compound  space group  system  functional  remark  energy of formation [eV/atom]
monoclinic TaMoReS$_6$  #8  two-dimensional structure, 1 layer  r²SCAN+D3(BJ)  -  -0.97
monoclinic Na$_2$Li$_2$HfO$_4$  #12  -  DFT-PBEsol  -  -2.42
K4Li2AsSb  Amm2  -  PET-OMat-S (machine-learned potential)  -  -0.47
Rh4Co  C2/m  -  r²SCAN-L  doubtful: it includes the strain energy of another functional's geometry  0.06
monoclinic Pt$_4$SSe$_4$Te$_3$  #6  two-dimensional structure, 1 layer  DFT (LDA)  doubtful: it includes the strain energy of another functional's geometry  -0.22
orthorhombic Ba$_4$Cu$_3$AuAs$_4$  #44  -  GAM  doubtful: it includes the strain energy of another functional's geometry  -0.45
tetragonal BaAuIn$_2$Ge  #107  -  PET-OMAD-S (machine-learned potential)  -  -0.54
Ir6Rh6TiAl3  Fmm2  -  DFT-r2SCAN  -  -0.51